First-principles data

With r2SCAN, we obtain for W3V in contact with amorphous SiO2 (remark: a learned potential made the glass) an unrelaxed W_sep of 1.833 J/m².
Calculations on W3Nb in contact with amorphous SiO2 with r2SCAN (remark: a learned potential made the glass) yield an unrelaxed W_sep of 2.232 J/m².
With r2SCAN, we obtain for Ti3Co in contact with amorphous SiO2 (remark: a learned potential made the glass; the effective work function missed its lab check) an unrelaxed W_sep of 2.587 J/m².
With r2SCAN, we obtain for NbW in contact with amorphous SiO2 (remark: a learned potential made the glass) an unrelaxed W_sep of 2.072 J/m².
With r2SCAN, we obtain for Fe3Be in contact with amorphous SiO2 (remark: a learned potential made the glass) an unrelaxed W_sep of 1.524 J/m².
With r2SCAN+rVV10, we obtain for the ML α-In2Se3 (tetrahedral In down)/IrTe2 interface an unrelaxed work of adhesion of 0.327 J/m², an interlayer spacing at the contact of 3.169 Å and a work function Φ of the contact of 5.075 eV.
Calculations on NbTi in contact with amorphous SiO2 with r2SCAN (remark: a learned potential made the glass; the effective work function missed its lab check) yield an unrelaxed W_sep of 2.639 J/m².
With r2SCAN, we obtain for W3Ti in contact with amorphous SiO2 (remark: a learned potential made the glass) an unrelaxed W_sep of 1.859 J/m².
Calculations on Zr3W in contact with amorphous SiO2 with r2SCAN (remark: a learned potential made the glass; the effective work function missed its lab check) yield an unrelaxed W_sep of 2.701 J/m².
With r2SCAN, we obtain for Zr3Cu in contact with amorphous SiO2 (remark: a learned potential made the glass) an unrelaxed W_sep of 1.908 J/m².